pristine Cu(111) slab, band of the in-plane vibration of H bonded to three Cu (the lower in wavenumber of 2 such; one mode per cell) at the reacting site after the step aniline → NHPh* + H* (aniline dissociates at a bond to H), 0.9 nm² surface cell by rev-vdW-DF2 (remark: such values missed their lab check in r2SCAN+rVV10; the product may have lower forms) -> vibrational frequency in the harmonic approximation 775 cm-1
gas-phase dissociation Hf(NMe2)(OH) → Hf(OH) + NMe2 by ωB97M-V//ωB97X-D3(BJ) (remark: not checked against measurements) -> BDE at 0 K 3.85 eV
the gas-phase dissociation Ni(CO)(PH3)⁺ → Ni(PH3) + CO⁺ by ωB97M-V//ωB97X-D3(BJ) (remark: not checked against measurements; unsure, as CCSD(T) disagrees; the double hybrid and the other functionals disagree) -> ΔE of dissociation at 0 K 9.76 eV
a-Al2O3 (7.2 OH/nm²), reaction O-H* + MoO2Cl2 → O-MoO2Cl* + HCl at a full inhibitor layer of hexamethyldisilazane (bound by SiMe3(NHSiMe3) + H* → SiC3H9* + SiC3H11N; 2.7 per nm²), less one molecule per cell,, surface cell area 1.11 nm² by r2SCAN+rVV10 (remark: one patch of a glass that a learned potential made; the slab has a lower form) -> TS bond length of the reacting H–Cl pair 1.43 Å, TS bond length of the reacting Mo–O pair 1.93 Å, TS bond length of the reacting O–H pair 1.38 Å, TS bond length of the reacting Mo–Cl pair 2.85 Å
gaseous AlH2, name: aluminium dihydride by binary-encounter-Bethe (BEB) theory on Hartree-Fock orbitals with an ωB97M-V threshold (remark: not checked against measurements) -> total electron-impact ionization cross section at 50 eV 4.86 Å², total electron-impact ionization cross section at 70 eV 4.62 Å², total electron-impact ionization cross section at 100 eV 4.10 Å², total electron-impact ionization cross section at 200 eV 2.86 Å², total electron-impact ionization cross section at 500 eV 1.52 Å², total electron-impact ionization cross section at 1000 eV 0.888 Å²
layered hexagonal (held flat) ZnO, clamped to the wurtzite phase's (0001) plane at -1% biaxial strain by RPA@r2SCAN on r2SCAN+rVV10 geometries (remark: not checked against measurements) -> film energy relative to the wurtzite-type film 342.1 meV per formula unit
bare TiN(100) surface, reaction [C6H5S]* + Ru(tmm)(CO)3 → [C6H5S]Ru(tmm)(CO)2* + CO (Ru(tmm)(CO)3 = tricarbonyl(trimethylenemethane)ruthenium) at a full inhibitor layer of benzenethiol (bound by PhSH → C6H5S* + ½ H2; 2.8 per nm²), less one molecule per cell,, surface cell area 1.78 nm² by r2SCAN+rVV10 (remark: not checked against measurements; an unconfirmed saddle) -> TS energy relative to separated reactants 0.65 eV
CoSi/O/CoSi stack ((001)-oriented B20 leads, 2.6 O atoms/nm²), stacking from bottom to top, close-packed rows parallel by r2SCAN + Landauer transport (remark: this method missed its lab check on sharp joins of pure metals; an idealized interface; may not be converged; sensitive to the cell, as the crystal has few channels) -> AR_↑ 45.8 fΩ m², RA of the spin-down channel alone 94.9 fΩ m²
Ti-site co-substituted CaTiO3 perovskite (1 Ga + 1 Nb, 8-f.u. cell), lowest-energy configuration found, zero stress, space group P1, pseudocubic axes with a ≤ b ≤ c by PBEsol (remark: not checked against measurements; functionals disagree on how polar it is; the cell is polar, so this may be a frozen ferroelectric's response; includes local shifts around the defects) -> ionic polarization calculated from formal charges 4.5 μC cm⁻²
α-quartz SiO2 (P3221), C on O's site next to Ga on Si's site, charge 0, spin 1/2, about C1 symmetry, nucleus: Ga with 2 O at 1.75 to 1.77 Å and 1 C at 1.89 Å, part of the defect, 1.89 Å from the atom with the most spin by r2SCAN on HSE06 geometries (remark: the isotropic part lacks core polarization; in a test radical the isotropic part was over 25% off the all-electron value) -> isotropic hf interaction constant a of ⁶⁹Ga -269 MHz, axial hyperfine coupling constant b of ⁶⁹Ga (with A∥ = a + 2b) 6.17 MHz
β-Si3N4 (P63/m), interstitial As, charge +2, 1 unpaired electron by r2SCAN + T-matrix (remark: not checked against measurements; the defect's scattering is probably a little low; a weak resonance can come from the cell's size; leaves out scattering by the defect's spin or reorientation; this method makes the pure crystal's conductivity far too high; rough, as an atom is too loosely held to be harmonic) -> ν_res for phonon scattering 1.6 THz
N vacancy in the near-interface region of Si3N4 on polar-face GaN, 6.0 Å into the GaN from interface 2, the N face, (000-1), of GaN against Si3N4, total charge +2, reaction: H in the N vacancy → the vacancy + H on a nearby anion by r2SCAN + harmonic transition-state theory (remark: one path at one site in one model; the products have a lower arrangement; only H's modes are counted; no tunnelling; not checked against measurements) -> k_H/k_D for the reverse reaction at 125 °C 3.9, k_H/k_D for the reverse reaction at 400 °C 2.4
amorphous In-Ga-Zn oxide (In:Ga:Zn = 1:1:2), O atom (bonded to 1 In, 1 Ga and 3 Zn; to 1 Ga and 3 Zn without the defect; 3.08 Å from the defect) at an O vacancy (charge +2; the missing O was bonded to 2 Ga and 1 Zn; nearest metals Ga at 1.7 Å, Zn at 1.9 Å, Ga at 1.9 Å, Zn at 3.3 Å and In at 3.3 Å) by r2SCAN (remark: such values missed their lab check; a learned potential made the glass; the structure isn't a minimum in HSE06; includes a lasting rearrangement of the glass) -> ¹⁷O NMR quadrupolar coupling parameter C_Q 1.76 MHz, EFG tensor asymmetry 0.34
pre-reaction complex of the gas-phase ligand exchange WF6 + Al(CH3)2Cl → WClF5 + Al(CH3)2F, multiplicity: singlet by PBE0-D3(BJ)//ωB97X-D3(BJ) (remark: not checked against measurements) -> relative enthalpy ΔH at 298 K (isolated reactants taken as zero) -19.0 kJ mol⁻¹
vacuum-separated ZrO2 (101) slab containing 5 cation planes and constructed from the tetragonal structure (space group P42/nmc), ε_∥ = +1.5% (biaxial), both faces clean, (hkl) in the 3.6 × 3.6 × 5.2 Å setting by r2SCAN+rVV10 (remark: not checked against measurements; it may have no barrier to the lower form; only metastable; the k-mesh can miss a band edge) -> electron affinity from the bulk CBM, averaged over both surfaces 2.92 eV
bare Cu2O(111), ordered monolayer of the thiol C11H24OS (R-SH → RS* + H*, R = 11-hydroxyundecyl, H* on a surface anion) by BEEF-vdW on rev-vdW-DF2 geometries (remark: not checked against measurements; a non-stoichiometric surface may be more stable; a small difference, which magnifies errors; at one density or more, the molecules pull a cation off the surface, and may etch it; at one density or more, includes a rearrangement of the surface) -> differential reaction energy per molecule from 3.23 to 4.84 molecules/nm² (negative = favorable) -2.0 eV
*CF2O → *CF2 + *O over Ru(0001) by rev-vdW-DF2 (remark: not checked against measurements) -> ΔE_rxn (species adsorbed separately) -0.56 eV
Rh(CH2CCH2)(CO)2* decomposition to Rh(CO)2* + CH2CCH2* on an Si-terminated MnP-type RhSi(011) slab with axes labelled so that b < a < c by harmonic transition-state theory on RPBE//rev-vdW-DF2 -> log₁₀ of the forward rate constant k_f (s⁻¹) at 200 °C 5.2, log₁₀ of the forward rate constant k_f (s⁻¹) at 300 °C 6.7, log₁₀ of the forward rate constant k_f (s⁻¹) at 400 °C 7.7, log10 of the reverse reaction rate per site in s⁻¹ at unit coverages and 300 °C 5.3
a free-standing (010) film of 6 cation layers cut from antipolar orthorhombic (Pbca) Hf0.5Zr0.5O2, indexed on a 10.0 × 5.2 × 5.1 Å cell, Hf and Zr in alternate planes, in-plane lattice relaxed, with areas as cut, bare by r2SCAN+rVV10 (remark: not checked against measurements) -> d_1,2 (cation layers numbered from the higher-E_vac surface) 2.508 Å, d_2,3 (cation layers numbered from the higher-E_vac surface) 2.621 Å, d_3,4 (cation layers numbered from the higher-E_vac surface) 2.605 Å, d_4,5 (cation layers numbered from the higher-E_vac surface) 2.631 Å, d_5,6 (cation layers numbered from the higher-E_vac surface) 2.532 Å
atomic Cl adsorbed on Rh(211) by RPBE//rev-vdW-DF2 (remark: the same calculation in rev-vdW-DF2 missed its lab check) -> adsorption energy E_ads (negative = bound) -3.40 eV, energy of formation from HCl(g) and H2(g) -1.20 eV
Si–H oxidation in Si(SiH3)F2–H (Si cluster model) by CH3CO3H(aq), 3 more waters included explicitly, 1 mol dm⁻³ etchant, oxidation proceeds stepwise by PBE0-D3(BJ)/SMD//B3LYP-D4 (remark: this method missed its lab check) -> free energy of the pre-reaction complex with respect to the isolated reactants at 25 °C 26.1 kJ mol⁻¹, free energy of TS1 (Si–O formation with H transfer) relative to the isolated reactants at 25 °C 28.0 kJ mol⁻¹, ΔG of the adduct intermediate with respect to the separate reactants at 25 °C 28.4 kJ mol⁻¹, G_rel of TS2 (H–O formation + Si–H scission + O–O scission + H transfer, 25 °C, zero at isolated reactants) 57.3 kJ mol⁻¹, Gibbs energy ΔG of the post-reactive complex relative to the reactants at infinite separation (25 °C) -438.6 kJ mol⁻¹
bare W(110) versus amorphous Si3N4 with surface densities of 4.3 nm⁻² NH2 and 4.3 nm⁻² NH, initial uptake of tetrakis(dimethylamido)hafnium after the inhibitor butyl(dimethylamino)dimethylsilane (100 Pa; a layer with a one-molecule gap in each cell wherever it stays), gas-phase precursor at a pressure of 10 Pa by transition-state theory on rev-vdW-DF2//r2SCAN+rVV10 (no better than guessing on published processes) (remark: this method missed its lab check on sticking probabilities; first steps on ideal surfaces, not a film's selectivity; one patch of a glass that a learned potential made; the limits are for a further step that takes 1 s or no time; the slab has a lower form; this approach missed its lab check on selectivity; uptake on W(110) is rough) -> lower limit of log10 r_uptake(W(110)) − log10 r_uptake(Si3N4) at 250 °C -5.9, lower limit of log10 r_uptake(W(110)) − log10 r_uptake(Si3N4) at 350 °C -5.0, orders of magnitude by which uptake on W(110) is faster than on Si3N4 at 250 °C, upper limit -3.5, orders of magnitude by which uptake on W(110) is faster than on Si3N4 at 350 °C, upper limit -2.9
CCHCHCO* dissociation into CHCHC* and CO* on Ir(211) by rev-vdW-DF2 -> C···C distance in the TS, breaking bond 1.68 Å, magnitude of the imaginary frequency at the transition state in the rigid-slab approximation 274 cm-1, net charge on the adsorbate at the saddle point (Bader partitioning) -0.58 e, zero-point energy contribution to the forward activation barrier -0.07 eV
electron-impact ion-pair formation from gas-phase Si(O)H giving SiO⁺ and H⁻ by B2GP-PLYP-D3(BJ)//ωB97X-D3(BJ) (remark: not checked against measurements) -> 0 K thermochemical limit for the reaction 12.01 eV